Computed values

bare Ru(0001) versus methylated amorphous SiO₂ (a model of SiOCH), with 2.8 Si-CH₃ and 1.4 OH per nm², initial uptake of bis(ethylcyclopentadienyl)ruthenium after the inhibitor 1-hexyne (100 Pa; a layer with a one-molecule gap in each cell wherever it stays), precursor at 10 Pa by transition-state theory on rev-vdW-DF2//r2SCAN+rVV10 (no better than guessing on published processes) (remark: this method missed its lab check on sticking probabilities; first steps on ideal surfaces, not a film's selectivity; one patch of a glass that a learned potential made; the slab may have a lower form; this approach missed its lab check on selectivity; uptake on Ru(0001) is rough; uptake on SiOCH may be too high) → log10 uptake rate on Ru(0001) minus log10 uptake rate on SiOCH at 250 °C -8.2, log10 uptake rate on Ru(0001) minus log10 uptake rate on SiOCH at 350 °C -7.7